First-principles data

HSE06 run on NaBaCoH6 [F-43m] finished: calculated min. direct gap = 4.41 eV
HSE06 run on SiHF [Pnma] finished: calculated min. direct gap = 2.99 eV
HSE06 run on MoMgBa2N4 [I-4] finished: calculated min. direct gap = 2.97 eV
r2SCAN run on wurtzite LiF [P63mc] finished: calculated min. direct gap = 8.58 eV [expt.: LiF (NaCl structure, Fm-3m): band gap = 13.6 eV]
HSE06 run on SrMoO4 [I41/amd] finished: calculated min. direct gap = 5.42 eV
HSE06 run on NbCl4 [C2/m] finished: calculated min. direct gap = 2.05 eV
HSE06 run on Cs2GeBrCl3 [Cm] finished: calculated min. direct gap = 2.88 eV
HSE06 run on AlCoO3 [R3c] finished: calculated min. direct gap = 3.89 eV
HSE06 run on Rb2TeS2 [Imm2] finished: calculated min. direct gap = 1.82 eV
HSE06 run on RbGeSiH [Pmn21] finished: calculated min. direct gap = 1.73 eV
HSE06 run on ZrNaNSe [Pmmn] finished: calculated min. direct gap = 2.04 eV
HSE06 run on V2ZrO6F2 [C2/m] finished: calculated min. direct gap = 4.21 eV
HSE06 run on NbCuS2 [P63mc] finished: calculated min. direct gap = 1.66 eV, crystallographic density Dx = 5.61 g/cm^3, ΔE vs. competing phases = 6 meV per atom
HSE06 run on Sn3Hg3Rb4F18 [P-3] finished: calculated min. direct gap = 3.23 eV
HSE06 run on Sn3Li3AsP2 [P31m] finished: calculated min. direct gap = 0.76 eV
HSE06 run on Pb2BaF6 [Immm] finished: calculated min. direct gap = 6.31 eV, calculated band-gap energy (incl. SOC) = 5.48 eV, crystallographic density Dx = 6.70 g/cm^3, ΔE vs. competing phases = 3 meV per atom